Computed values

WC gives antifluorite Na2Te (under biaxial strain of -2.4% in the (001) plane) an effective mass of electrons of 0.22 m_0. GGA-PBE predicts that BeCdSSe (P3m1, no. 156) has an effective mass of electrons of 0.19 m_0. GLLB-SC predicts that marcasite FeS2 (Pnnm) (at 5 GPa) (remark: doubtful) has an effective mass of electrons of 1.59 m_0. GGA-PBE predicts that α-NaFeO2-type BiKS2 (same cell size and shape as TlBiS2) has an effective mass of electrons of 0.25 m_0. Experiment gives SiO2 (amorphous) an electron mass of 0.5 m_e (film, tunnelling effective mass, thermally grown thin oxide, Fowler-Nordheim tunnelling). GGA-PBEsol predicts that beta-cristobalite SiO2 (I-42d, no. 122) (-1% uniaxial deformation along [001]) has an effective mass of electrons of 0.55 m_0. Experimentally, ZnS (cubic, F-43m) at ambient pressure has an electron mass of 0.34 m_e. GGA-PBEsol predicts that zinc-blende ZnS (F-43m, no. 216) (at p = 2.5 GPa) has an effective mass of electrons of 0.17 m_0. GGA-PBE predicts that InAl2As2Sb (I-4m2) has an effective mass of electrons of 0.05 m_0. GGA-PBE predicts that ZnBeS2 (P-4m2, no. 115) (-3.6% uniaxial deformation along [001]) has an effective mass of electrons of 0.47 m_0.